Simulation summary

PBEsol gives neutral antisite Y on the Sc sublattice (site 2 of 2) in monoclinic Sc4YN5 in C2/m, monoclinic (periodic cell with 30 atoms) a computed HOMO-LUMO energy gap ΔE_HL of 0.000 eV.
r²SCAN gives monoclinic V2CoSe4 in C2/m, monoclinic (remark: doubtful: the average over energy may be far from the value at the Fermi level itself, and can even change the other way) a density of states within about 0.4 eV of the Fermi energy of 0.694 states/eV per atom.